First-principles data

low-density non-crystalline InGaZnO4 (mass density 5.53 g/cm³), Ga atom (bonded to 4 O; 3.00 Å from the defect) at an O vacancy with one H 2.7 Å away (charge -1; as H on metal; the missing O was bonded to 2 In and 1 Zn; the metals nearest to the vacant site are Zn at 1.7 Å, In at 1.7 Å, In at 2.3 Å, Zn at 3.2 Å and In at 3.3 Å) by r²SCAN (remark: not checked against measurements; a learned potential made the glass; metals trap two of the electrons, and in HSE06 such forms are almost never as stable as charge +1; without the cell's charged background, about 0.2 eV higher per unit of positive charge; with the core hole its sign may differ) => initial-state ΔBE(Ga 1s) vs. the Ga mean in the defect-free film -0.01 eV, initial-state contribution to the Ga 1s binding energy shift, referenced to the same atom with no defect present -0.01 eV
a-InGaZnO (In:Ga:Zn = 1:3:6), Ga atom (bonded to 5 O; to 4 O without the defect; 2.57 Å from the defect) at interstitial H (charge -1; as a hydroxyl; nearest metals Zn at 2.3 Å, Zn at 2.5 Å, Ga at 2.6 Å, Ga at 2.6 Å and Zn at 2.7 Å) by r²SCAN (remark: not checked against measurements; a learned potential made the glass; it may ionize in a larger cell; metals trap two of the electrons, and in HSE06 such forms are almost never as stable as charge +1; without the cell's charged background, about 0.2 eV higher per unit of positive charge; with the core hole its sign may differ) => initial-state ΔBE(Ga 1s) vs. the Ga mean in the defect-free film 0.20 eV, initial-state contribution to the Ga 1s binding energy shift, referenced to the same atom with no defect present -0.12 eV